DFT results

NiSc$_2$Sb (Amm2) was studied in PBEsol+DMFT, where its largest lasting magnetic moment of any d shell in the paramagnetic regime equals 0.046 μB, its largest equal-time local magnetic moment of any d shell equals 1.010 μB and its quasi-particle mass in units of the bare band mass equals 1.079. Within PBEsol+DMFT, Ta$_4$TiHf (F$\bar{4}$3m) (using the HfZrTa$_4$ cell parameters) is found to have a largest lasting magnetic moment of any d shell in the paramagnetic regime of 0.549 μB, a largest equal-time local magnetic moment of any d shell of 1.647 μB and a quasi-particle mass in units of the bare band mass of 1.128. L12 Ni3Pd (Pm-3m) was studied in PBEsol+DMFT, where its largest lasting magnetic moment of any d shell in the paramagnetic regime equals 0.454 μB, its largest equal-time local magnetic moment of any d shell equals 1.046 μB and its quasi-particle mass in units of the bare band mass equals 2.731. Within PBEsol+DMFT, Pd (Fm$\bar{3}$m) (uniaxial strain ε = +1.2% along [110]) is found to have a largest lasting magnetic moment of any d shell in the paramagnetic regime of 0.132 μB, a largest equal-time local magnetic moment of any d shell of 0.734 μB and a quasi-particle mass in units of the bare band mass of 1.286.